Task: estimate the B3LYP-D4/C-PCM result for the fifth transition state in the aqueous cleavage of the Si-N bond of SiF3-N(SiH3)2 (a cluster model of silicon nitride) by HCl (3 further explicit waters, etchant at 1 mol/L, its parts already together, associative path; at this point: Si-N breaks).
Answer: Si-N distance (bond to the leaving group) 2.692 Å and magnitude of the imaginary frequency 80 cm-1

Q: What does RPBE//rev-vdW-DF2 give for the reaction Rh(C2H4)2(acac)(g) + 18 O3(g) → Rh(s) + 9 CO2(g) + 11/2 H2(g) + 18 O2(g) + 2 H2O(g) (acac: acetylacetonate) (remark: this method missed its lab check, putting depositions too far uphill)?
A: The electronic reaction energy is -62.24 eV, the reaction free energy with each gas at 1 bar (200 °C) is -72.96 eV, the reaction free energy with each gas at 1 bar (300 °C) is -75.04 eV and the reaction free energy with each gas at 1 bar (400 °C) is -77.10 eV.

Q: What does LAK on r²SCAN geometries give for an O atom (bonded to 2 In and 1 Ga; 3.61 Å from the defect) at interstitial H (charge -1; as a hydroxyl; nearest metals Ga at 2.2 Å, Zn at 2.4 Å, In at 2.7 Å, Ga at 2.8 Å and Zn at 2.9 Å) in amorphous InGaZnO4 of low density (5.53 g/cm³) (remark: such values missed their lab check; a learned potential made the glass; metals trap two of the electrons, and in HSE06 such forms are almost never as stable as charge +1; includes a lasting rearrangement of the glass)?
A: The quadrupole coupling C_Q of ¹⁷O is 5.45 MHz.

Q: What does r²SCAN+rVV10 give for a loss peak (mostly the O-H stretch of OH bonded to Si; the higher in wavenumber of 2 such) in the infrared difference spectrum (after less before, reacting groups only, field normal to the surface, 20 cm-1 line width) of the step O-H* + SiMe3Cl → O-SiMe2Cl* + CH4 on amorphous SiO2 with 4.1 OH/nm² (1.5 nm² supercell) (remark: not checked against measurements; one small patch, and a learned potential made the glass; the product may have lower forms)?
A: The infrared intensity lost (per cell, as that of one line of the same height) is 60 km/mol.

Q: What does transition-state theory on r²SCAN+rVV10 give for the reaction MoCl5 → MoCl4* + Cl* at a full inhibitor layer of pivalic acid (bound by tBuCOOH → C5H9O* + O* + ½ H2; 2.6 per nm²), less one molecule per cell, on clean Mo(110) surface (1.54 nm² supercell, gas pressure 10 Pa) (remark: not checked against measurements; an upper limit; with estimated vibrations)?
A: The log10 of the net rate per site in s⁻¹, ignoring competing reactions (250 °C) is 4.1, the log10 of the net rate per site in s⁻¹, ignoring competing reactions (400 °C) is 4.1 and the log10 of the net rate per site in s⁻¹, ignoring competing reactions (550 °C) is 4.0.

Q: What does r²SCAN+rVV10 give for a vacuum-separated Hf0.5Zr0.5O2 (210) slab containing 3 cation planes and constructed from the antipolar orthorhombic structure (space group Pbca) (orientation given in the axes of a 10.0 × 5.2 × 5.1 Å cell, Hf planes alternating with Zr planes, both faces clean) (remark: not checked against measurements; it may have no barrier to the lower form; only metastable)?
A: The surface energy (mean of both faces) is 2.13 J/m2, the energy relative to the bulk monoclinic (P21/c) phase is 1650.3 meV per cation, the energy above the lowest structure found for this film is 50 meV per cation and the magnitude of the difference between its faces' vacuum levels is 0.00 eV.

Q: What does r2SCAN give for As on C's site in 3C-SiC (F-43m) (charge +1)?
A: The distance from As to Si (the 4 nearest Si) is 2.19 Å and the stretching force constant between As and Si (the 4 nearest Si) is 15.2 eV/Å².

Task: estimate the LAK ΔSCF on r²SCAN geometries result for an O atom (neighbours Ga at 1.88 Å (which has 5 O), In at 2.10 Å (5 O), In at 2.18 Å (6 O)) in amorphous 1:3:2 indium-gallium-zinc oxide (quenched sample no. 3, free of defects) (remark: not checked against measurements; a learned potential made the glass).
Answer: core-level O 1s binding-energy shift (relative to its element's mean in the defect-free film) -0.13 eV

Q: What does PBEsol ΔSCF on r²SCAN+rVV10 geometries give for a surface Ga atom (bonded to 3 N and F; 1.8 Å below the surface's top heavy atom; one of 6 alike) of GaN(0001) with 75% F coverage relative to the top-layer Ga sites (remark: its lab check passed, but had no case like this; the slab has an unscreened polarization field; its calibration, in a metal, may not carry over)?
A: The core-level Ga 2p3/2 binding energy (from the vacuum level, calibrated to one measured line) is 1124.32 eV.

Q: What does LAK on r²SCAN geometries give for an In atom (bonded to 6 O; 3.69 Å from the defect) at an O vacancy holding two H (charge 0; as two H on metals; the missing O was bonded to 2 In and 2 Zn; nearest metals Zn at 1.9 Å, In at 2.2 Å, Zn at 2.5 Å, In at 2.5 Å and Zn at 3.0 Å) in amorphous In-Ga-Zn oxide (In:Ga:Zn = 3:1:1) (remark: such values missed their lab check, which had only other elements; a learned potential made the glass)?
A: The quadrupole coupling C_Q of ¹¹⁵In is -129 MHz.

Task: estimate the r²SCAN ΔSCF on r²SCAN+rVV10 geometries result for a surface W atom (bonded to 2 H and 10 W; level with the adsorbate-free surface's top heavy atom) beside reacted H2 (split into 2 × H (on W)) on clean W(110) surface (θ = 0.88 nm⁻²) (remark: its lab check passed, but had no case like this; other products may be lower).
Answer: core-level W 4f7/2 binding energy (from the Fermi level, calibrated to one measured line) 31.24 eV, core-level W 4f7/2 binding-energy shift (relative to the substrate's own line) -0.15 eV, initial-state part of the W 4f7/2 shift (relative to the substrate's own line) -0.04 eV and final-state (screening) part of the W 4f7/2 shift (relative to the substrate's own line) -0.11 eV

Task: estimate the PBEsol ΔSCF on r²SCAN+rVV10 geometries result for an O atom (bonded to C, and to Zr of the surface) of intact adsorbed Mo(CO)6 on hydroxylated m-ZrO2(-111) slab with 4.5 bridge-bonded OH per nm² of surface (θ = 0.75 nm⁻²) (remark: its lab check passed, but had no case like this).
Answer: core-level O 1s binding energy (from the vacuum level of the adsorbate-free surface, calibrated to one measured line) 539.05 eV and core-level O 1s binding-energy shift (relative to the substrate's own line) 4.22 eV